With PET-MAD-S 1.6 (machine-learned potential), we obtain for the Hg_Cd defect (site 6 of 6) in monoclinic cadmium sulfide (Cm, no. 8) (1 in 18) a substitution energy E_sub of 1.2 eV.

Calculations on triclinic CuAg3Zn2Si2S8 (P1, no. 1) with HSE12s yield a theoretical band gap of 2.7 eV.

With LDA, we obtain for the monoclinic AuCu2In4(100) surface (C2/m, no. 12) (3.6 Å film) a γ_surf of 1.2 J/m².

Calculations on Mg substituting for Ga in a sheet of InGaSSe (1 in 9) with SOGGA yield a valence band maximum below the vacuum level of 5.7 eV.

Calculations on the tetragonal BaMgPt2Al(100) surface (I-4m2, no. 119) (6.4 Å film) with MVS yield an E_vac − E_F of 3.5 eV.

With PBEsol, we obtain for the neutral H_i defect in tetragonal TiMn2Pt (P4/mmm, no. 123) (32-atom cell, from the pure elements) an E_form of -0.7 eV.

Measurements on undoped SiO2 (phase not stated) find a band gap of 8.95 eV. With HSE06, we obtain for the Al_Si defect in orthorhombic silica (Pnnm, no. 58) (1 in 16) a theoretical width of the largest electronic gap close to E_F of 5.358 eV, a theoretical occupied-unoccupied gap of 1.793 eV, a net spin magnetisation per cell of 1 μB and a maximum local spin moment of 0.403 μB.

Calculations on the (110) surface of Sc5Ru4Au (P4/mmm) (6.8 Å film) with LDA (remark: doubtful: it includes the strain energy of another functional's geometry) yield a γ_surf of 2.3 J/m².

Calculations on a neutral Sc vacancy (site 2 of 2) in Sc4GeC2Bi (P-6m2) (32-atom cell) with r2SCAN yield an average displacement of first-nearest-neighbor atoms away from the defect site of 0.120 Å and a maximum host-atom displacement of 0.344 Å.

Calculations on cubic Y3AlO (Pm-3m, no. 221) with optB88-vdW yield a near-Fermi-level density of states (DOS, window half-width ≈ 0.4 eV) of 0.572 states/eV per atom.

Calculations on the Bi_Te defect in orthorhombic Rb2Cu2HfTe4 (C222, no. 21) (1 in 16) with ωB97X yield a theoretical occupied-unoccupied gap of 5.000 eV, a net spin magnetisation per cell of 1 μB and a maximum local spin moment of 0.323 μB.

With rev-vdW-DF2, we obtain for the Ir_Hg defect in cinnabar-type mercury selenide (1 in 12) a unit-cell parameter a of 4.146 Å, a unit cell dimension c of 9.994 Å, an average distance from the dopant site to its 2 nearest neighbors of 2.521 Å and a lattice volume change on a per-atom basis of -4.755 %.

Calculations on tetragonal Sr2ZrS2Te2 (I4/mmm, no. 139) with r2SCAN yield a theoretical band gap of 0.3 eV.

With PBEsol, we obtain for vanadium substituting for Ta (next to 4 Mo and 4 Ta) in triclinic Ta7Mo (P-1, no. 2) (1 in 28) a unit-cell parameter a of 3.247 Å, a cell length b of 4.615 Å, a unit cell dimension c of 9.605 Å, an average distance from the dopant site to its 8 nearest neighbors of 2.782 Å and a lattice volume change on a per-atom basis of -0.732 %.

Calculations on tetragonal MnFe5Ni (I4mm, no. 107) with MACE-MPA-0 (machine-learned potential) yield a volume of 11 Å³ per atom.

Calculations on the (110) surface of TaMn (Pm-3m) (8.6 Å film) with PBEsol yield a near-Fermi-level density of states (DOS, window half-width ≈ 0.2 eV) of 0.873 states/eV per atom, a spin polarization near E_F of -18.45 % and a maximum local spin moment of 1.017 μB.